DFT results

We ran PBEsol on Pb4TiRuTa2O12 in I4/mmm and found that its density of states within about 0.4 eV of the Fermi energy is 0.092 states/eV per atom.
We ran LDA on CaCo2O4 in Cmcm (-2.25% biaxial strain in the (001) plane, other dimensions held) and found that its average in-plane normal stress (+ tensile, − compressive) is -12.85 GPa.
When a sheet of MoSe2 is calculated with PBE, the theoretical min. direct gap is 1.449 eV.
When Fe4Co2PtNi in C2/m (-1% biaxial strain in the (001) plane) is calculated with PBE, the lattice parameter a is 8.835 Å, the lattice constant b is 5.083 Å, the c is 4.473 Å, the calculated density is 10.38 g/cm3, the average nearest-neighbor distance ⟨d_NN⟩ is 2.519 Å and the shortest Co–X distance (X in the first shell) is 2.519 Å.